| formula | space group | theory | remark | net spin moment [Bohr magnetons per atom] |
|---|---|---|---|---|
| tetragonal intermetallic Zr₄PtGa | No. 124 | DFT (r2SCAN) | the magnetic order is undecided | 0.07 |
| tetragonal intermetallic CaMg₄Zn₂ | No. 139 | DFT (r2SCAN) | - | 0.00 |
| V5Al4 | I4/mmm | DFT (r2SCAN) | - | 0.00 |
| monoclinic SnSbTe₃ | No. 11 | r2SCAN+rVV10 | - | 0.00 |
| trigonal ZnMoB₄C₁₆N₁₆ | No. 164 | r2SCAN+rVV10 | the magnetic order is undecided | 0.05 |
| Y7Mn8SbTe8O48 | P-1 | r2SCAN+U | the magnetic order is undecided | 0.00 |
| tetragonal intermetallic Pt₅Au₄ | No. 139 | r2SCAN+rVV10 | - | 0.00 |
| rhombohedral strontium tin oxide (SrSnO₃) | No. 148 | DFT (r2SCAN) | - | 0.00 |
| triclinic Ti₅₃GaC₂₇N₂₇ | No. 1 | DFT (r2SCAN) | - | 0.00 |
| Sc5O7 | C2/m | r2SCAN+rVV10 | - | 0.00 |
| Ag4In | Pnma | DFT (r2SCAN) | - | 0.00 |
| Ti5Sn4 | P63/mcm | DFT (PBEsol) | - | 0.00 |
| tetragonal Sc₄AsSe₃ | No. 139 | DFT (r2SCAN) | - | 0.00 |
| AgAlGeSe4 | I-4 | DFT (r2SCAN) | - | 0.00 |
| rhombohedral ScAsO₃ | No. 160 | r2SCAN+rVV10 | - | 0.00 |
| hexagonal intermetallic Sc₂Cu₁₇ | No. 194 | DFT (r2SCAN) | - | 0.00 |